Computed values

Zr4AsN2S (space group No. 187), (11-20) slab, 8.4 Å thick by vdW-DF2 -> work function 3.8 eV
double perovskite La2ZnPtO6, (010) slab, 5.7 Å thick by GGA-PBEsol -> work function 5.0 eV
Ca2Zn3Ge (space group No. 26), (110) slab, 7.6 Å thick by DFT-LDA -> work function 3.8 eV
MgHfZrAg (space group No. 99), (110) slab, 6.7 Å thick by DFT-LDA -> work function 3.9 eV
RhPd5 (space group No. 65), (010) slab, 11.6 Å thick by GGA-PBEsol -> work function 5.2 eV
Y3Ag2Al (space group P-3m1), (10-10) surface, 4.4 Å film by r2SCAN+SOC -> work function 3.0 eV
Zr2ZnN (space group No. 63), (100) slab, 8.1 Å thick by r2SCAN+SOC -> work function 3.1 eV
MnCoGa (space group No. 107), (100) slab, 4.4 Å thick by GGA-PBEsol -> work function 4.0 eV
Sn5GeSe6 (space group No. 12), (010) slab, 18.7 Å thick by r²SCAN -> work function 4.2 eV
Pd7ZnSb2As2 (space group No. 139), (100) slab, 8.0 Å thick by HSE -> work function 4.6 eV
BaY4In5 (space group P4/mmm), (101) surface, 11.1 Å film by r²SCAN -> work function 3.3 eV
MoSn4S10 (space group C2/m), sheet, 1 layer by rVV10 (remark: doubtful: the cells may differ in a second way, such as a distortion that only some of them made, so their differences needn't come from the stated change) -> work function 6.2 eV
MgSc3Pd2 (space group P4/mmm), (110) surface, 9.5 Å film by r2SCAN+D3(BJ)-ATM -> work function 3.6 eV
Zr4FeAg, slab model of the (110) surface, ~9 Å thick, outermost Zr replaced by Ta by HSE (remark: doubtful: this k-mesh is coarse for a metal) -> work function 3.8 eV
Sc3Pt2In (space group No. 123), (101) slab, 6.3 Å thick by vdW-DF2 -> work function 4.2 eV
Hf4ZrS8Te2, Cl substituting for S (site 2 of 4) in a sheet, 1 in 24 by GGA-PBEsol -> work function 5.0 eV